1. SrLu2O4 in Fd-3m, at 300 K: r²SCAN cubic forces at classical thermal displacements percent of harmonic 16, four phonon percent of heat carrying phonons scattering 3, tunnelling percent of conductivity 4
2. Ca3V2O3S4 in P6_3, #173, at 600 K: r²SCAN cubic forces at classical thermal displacements percent of harmonic 25, four phonon percent of heat carrying phonons scattering 15, tunnelling percent of conductivity 49
3. CaMgGe in Pnma, at 600 K: r²SCAN cubic forces at classical thermal displacements percent of harmonic 25, four phonon percent of heat carrying phonons scattering 11, tunnelling percent of conductivity 10
4. wurtzite AlN in P63mc, at 300 K: r²SCAN cubic forces at classical thermal displacements percent of harmonic 13, four phonon percent of heat carrying phonons scattering 2, tunnelling percent of conductivity 0.00
5. La2ZrSe5 in Pnma, #62, at 300 K: r²SCAN+rVV10 cubic forces at classical thermal displacements percent of harmonic 16, four phonon percent of heat carrying phonons scattering 10, tunnelling percent of conductivity 17
6. Sr2GeO4 in I4/mmm, #139, at 300 K: r²SCAN cubic forces at classical thermal displacements percent of harmonic 14, four phonon percent of heat carrying phonons scattering 5, tunnelling percent of conductivity 3
7. AgSc5Se8 in F-43m, #216, at 300 K: r²SCAN+rVV10 cubic forces at classical thermal displacements percent of harmonic 21, four phonon percent of heat carrying phonons scattering 9, tunnelling percent of conductivity 7
8. defect chalcopyrite ZnGa2S4 in I-4, #82, at 300 K: r²SCAN cubic forces at classical thermal displacements percent of harmonic 17, four phonon percent of heat carrying phonons scattering 7, tunnelling percent of conductivity 0.00